First-principles data

compound, symmetry, case, theory, remark, result
surface-hydroxylated m-ZrO2(001) (7.5 OH_br/nm²), -, "surface Zr atom (bonded to 6 O, and to O of the adsorbate; 1.1 Å below the adsorbate-free surface's top heavy atom) beside the adsorbed product of the step O-H* + Ti(OiPr)4 → O-Ti(OiPr)3* + iPrOH, coverage = 0.93/nm2", r²SCAN on r²SCAN+rVV10 geometries, the product may have lower forms, ground-state partial charge on Zr from Bader analysis 2.66 e; q_Bader(Zr) with the core hole (hole charge included) 2.72 e
single Nb adatom on freestanding monolayer graphene with a divacancy edged by 4 alternating N and O dopants, -, at its most stable site, r²SCAN+rVV10, -, minimum Nb–C distance 2.09 Å
Sn at the Σ3 (112)[1-10] symmetric tilt grain boundary in fcc Ir, -, "substituting for Ir, 1.38 solute atoms per nm²", LAK + Landauer transport, the same calculation in r2SCAN missed its lab check on pure metals' clean boundaries; may not be converged, segregation-induced change in GB specific resistance 0.075 fΩ m²; areal resistance 0.678 fΩ m²; mean reflection coefficient for electrons 57.1 %; Landauer conductance per unit area 0.8416 ×10¹⁵ S/m²
gas-phase ligand-exchange reaction TaH3Br2 + AlH3 → TaH4Br + AlH2Br, -, -, collision-limit rate theory on ωB97M-V//ωB97X-D3(BJ), "not checked against measurements; no saddle was found, and the real rate may be far lower; the pair may be trapped as a complex", base-10 logarithm of an upper limit to the limiting high-pressure rate constant k_∞ in cm³ molecule⁻¹ s⁻¹ at 100 °C -13.9; base-10 logarithm of an upper limit to the limiting high-pressure rate constant k_∞ in cm³ molecule⁻¹ s⁻¹ at 200 °C -12.7; base-10 logarithm of an upper limit to the limiting high-pressure rate constant k_∞ in cm³ molecule⁻¹ s⁻¹ at 300 °C -11.9; base-10 logarithm of an upper limit to the limiting high-pressure rate constant k_∞ in cm³ molecule⁻¹ s⁻¹ at 400 °C -11.3
gaseous Te(NHMe)(NEtMe), -, name: (ethylmethylamido)(methylamido)tellurium, G0W0@ωB97X-D3(BJ)//ωB97X-D3(BJ), not checked against measurements, "BE of occupied level 14 (levels counted from the highest, degeneracies grouped) 21.6 eV; BE of occupied level 15 (levels counted from the highest, degeneracies grouped) 22.0 eV; BE of occupied level 16 (levels counted from the highest, degeneracies grouped) 23.9 eV; BE of occupied level 17 (levels counted from the highest, degeneracies grouped) 27.0 eV; BE of occupied level 18 (levels counted from the highest, degeneracies grouped) 27.6 eV"
α-cristobalite SiO2(101) slab with 4.9 single Si–OH groups per square nanometer of surface, -, "reaction O-SiH3* + MeNH2 → O-SiH2(NHMe)* + H2 (co-reactant's ligand exchange; following O-H* + SiH3(NiPr2) → O-SiH3* + HNiPr2; the grafted Si is bonded to one O of the surface), simulation cell of area 1.63 nm²", HSE06-D3(BJ)//r²SCAN+rVV10 with a ωB97M-V cluster correction, not checked against measurements, "reactant adsorption energy (negative if bound) -0.87 eV; ΔE from infinitely separated reactants to infinitely separated products -0.80 eV; energy change on going from infinitely separated reactants to surface-bound products, before any desorb -0.85 eV; energy of desorption of the volatile reaction product 0.06 eV"
As2Se3 glass, -, "reaction As-Se + HF → As-F + H-Se of one molecule with one As-Se bond, at a typical As–Se–As linkage of 94°, breaking bond 2.41 Å, target As bonded to 3 Se, leaving Se to 2 As", PBE0-D3(BJ) on r²SCAN+rVV10 geometries, a learned potential made the glass; the highest of 2 saddles, calculated Γ-point band gap of the cell at the transition state 2.42 eV
"amorphous multicomponent oxide with In, Ga and Zn cations in a mole ratio of 5:1:3", -, "In atom (bonded to 4 O at 2.00 to 2.13 Å), defect-free, melt-quenched sample 5", r²SCAN with semicore states, "such values missed their lab check, which had only other elements; a learned potential made the glass", ¹¹⁵In quadrupolar coupling constant C_Q 213 MHz
amorphous oxide of Ga and Zn in the atomic ratio 1:1, -, "O atom (bonded to 2 Ga and 1 Zn; 3.87 Å from the defect) at interstitial H (charge +1; as a hydroxyl; nearest metals Zn at 2.5 Å, Ga at 2.5 Å, Zn at 2.5 Å, Zn at 2.6 Å and Ga at 2.8 Å)", DFT-r2SCAN, "not checked against measurements; a learned potential made the glass; includes a lasting rearrangement of the glass; without the cell's charged background, about 0.2 eV higher per unit of positive charge; with the core hole its sign may differ", "O 1s XPS binding energy shift (initial-state approximation) referenced to the mean of all O sites in the defect-free film 0.27 eV; initial-state contribution to the O 1s binding energy shift, referenced to the same atom with no defect present 0.12 eV"
amorphous oxide of Ga and Zn in the atomic ratio 1:5, -, "O atom (neighbours Ga at 1.88 Å (which has 4 O), Zn at 1.94 Å (4 O), Zn at 2.00 Å (4 O), Zn at 2.01 Å (4 O)), defect-free, melt-quenched sample 7", DFT-r2SCAN, not checked against measurements; a learned potential made the glass, O 1s XPS binding energy shift (initial-state approximation) referenced to the mean of all O sites in the defect-free film 0.51 eV
borosilicate glass with a 4:15 molar ratio of boron to silicon (model composition Si30B8O72), -, "one NH3 molecule, lowest-energy site in one cell, centered 2.13 Å from the nearest atom of the pristine glass, shortest contact N–B 1.66 Å", PBE0-D3(BJ) on r²SCAN+rVV10 geometries, not checked against measurements; the glass is a bond-switching model, "dissolution energy (referenced to the free gas, negative if favorable) -1.06 eV"
"vacancy-compensated Ba-doped Hf0.5Zr0.5O2 in the antipolar Pbca structure, 3.12% Ba on cation sites, 1.56% V_O on O sites", -, "on a (111) polar-phase template at -2% epitaxial strain, in its own energetically favored orientation, one Zr16Hf15BaO63 quasirandom configuration", DFT-PBEsol, not checked against measurements, calculated energy band gap (counting any defect levels) 3.88 eV
binding of C6H5NO2 to [WO4]²⁻ in water to give [WO3(C6H4NO2)(OH)]²⁻, -, "ligand, in any protonation state: picolinate", ωB97M-V/SMD//B3LYP-D4 with no outer waters, "not checked against measurements, and ωB97M-V/SMD's mean absolute error on binding constants is 9.3 log units", common logarithm of the reaction equilibrium constant at 25 °C 1.4; Δ_rG° at 25 °C -8.1 kJ/mol
GaP, -, "complex formed by Mg incorporated on the Ga sublattice and interstitial H (Mg_Ga–H_i), charge 0, Cs symmetry, local vibrational mode: the highest of 6, mainly a stretch of P-H", DFT-r2SCAN, "the cell may be too small; rough, as the stretch pulls hard on its neighbours", H→D isotope shift of the defect's harmonic vibrational frequency -717.2 cm-1; H/D wavenumber ratio in the harmonic approximation on deuteration of the defect 1.396
Ta2AlC, "P6_3/mmc, hexagonal", "vanadium diffusing by the vacancy mechanism, substituting for Al, as a complex with a vacant Al site", PBEsol on r²SCAN geometries, not checked against measurements; a lower resting form in this method isn't counted; activation energies built on it missed their lab check, barrier to migration parallel to the (001) plane 1.10 eV; energy of the highest solute–vacancy exchange transition state above the lowest-energy solute–vacancy pair 1.10 eV
"MgZnO2, Pmc2₁ phase, with 6.25% of Zn replaced by Sb (1.3 × 10^21 cm^-3)", -, "ordered-alloy crystal, periodically repeated neutral dopant, fixed undoped r2SCAN cell, mirror-only (m) site, no spin–orbit coupling", HSE06 on r²SCAN geometries, "this method missed its lab check; another form is close in energy, and other methods may prefer it", "calculated carrier-induced bandgap shift at matched electron density (undoped host, uniform neutralising background) -0.164 eV; shift of the absorption edge to higher energy in the dopant-free host with the same number of extra electrons in jellium 0.994 eV; optical effective mass of the undoped host with the same number of electrons added in a jellium background 0.473 m0; unscreened plasma energy ħω_p of the undoped host at the same electron density in jellium 1.96 eV"
gas-phase dissociative ionization e⁻ + Ti(CH2tBu)Cl3 → Ti(CH2tBu)Cl2 + Cl⁺ + 2 e⁻, -, -, B2GP-PLYP-D3(BJ)//ωB97X-D3(BJ), not checked against measurements, thermochemical reaction threshold ΔE(0 K) 17.27 eV
Al substituting for Mo at the coincidence interface of tetragonal MoSi2(110) with β-Si3N4(0001), -, "Γ = 1/0.53 atoms/nm², 3:1 interface supercell, twisted by 29.9°, Si3N4 lattice strained 3.1% and 2.8%", RPBE, "the same calculation in r2SCAN missed its lab check; an idealized interface, with no sites tried inside the Si3N4; the fracture surfaces are metastable", "change in ideal work of separation per segregant atom, Rice-Wang thermodynamic model, segregant on the MoSi2 fracture surface (negative if embrittling) 0.11 eV"
amorphous InGaZnO4 surface with 6.9 OH groups per nm², -, "band of the Ga-O stretch of OH bonded to Ga (one mode per cell) at the reacting site before the step O-H* + O-SiH2(NHtBu)* → (O)2SiH2* + tBuNH2 (earlier: SiH2(NHtBu)2 binds at O-H and loses NHtBu as tBuNH2), simulation cell of 1.2 nm²", DFT-PBEsol, "not checked against measurements; one small patch, and a learned potential made the glass; rough, from few k-points", "integrated IR absorption intensity per cell, summed over both in-plane polarisations 200 km/mol"
reactant complex of the gas-phase ligand exchange Rh(Me-amd)(CO)2 + Zn(C2H5)2 → Rh(C2H5)(CO)2 + Zn(Me-amd)(C2H5), -, "singlet; Me-amd: N,N'-dimethylacetamidinate", ωB97M-V//ωB97X-D3(BJ), not checked against measurements, ΔH(298 K) relative to separated reactants -48.3 kJ/mol
AlN, -, "complex formed by Si incorporated on the Al sublattice and Zn incorporated on the Al sublattice (Si_Al–Zn_Al), charge +1, C1 symmetry, atom: the defect's Si, with 4 N as neighbours", HSE06 at r²SCAN's lattice, -, largest wavenumber from the one-atom partial Hessian (rest of the lattice frozen) 582 cm-1
amorphous In-Zn oxide (In:Zn = 1:1), -, "Zn atom (bonded to 5 O at 1.98 to 2.17 Å), defect-free, quenched sample 6", r²SCAN with semicore states, such values missed their lab check; a learned potential made the glass, ⁶⁷Zn NQCC (C_Q) 21.5 MHz
amorphous Ga-Zn oxide (Ga:Zn = 5:1), -, "O atom (bonded to 3 Ga at 1.85 to 2.06 Å) (the lower in coupling of 2 such), defect-free, quenched sample 6", r²SCAN with semicore states, such values missed their lab check; a learned potential made the glass, C_Q(¹⁷O) 4.53 MHz
amorphous oxide of In and Zn in the atomic ratio 1:2, -, "Zn atom (neighbours O at 1.93, 1.99, 2.15 and 2.38 Å; H at 1.68 Å; nearest metal Zn at 2.62 Å; 1.68 Å from the defect) at an O vacancy holding two H (charge 0; as two H on metals; the missing O was bonded to 2 In and 2 Zn; nearest metals In at 2.1 Å, Zn at 2.2 Å, Zn at 2.4 Å, In at 2.8 Å and Zn at 3.0 Å)", HSE06 ΔSCF on r²SCAN geometries, not checked against measurements; a learned potential made the glass; includes a lasting rearrangement of the glass, Zn 2p core-level binding energy shift relative to the Zn average in the defect-free film 0.23 eV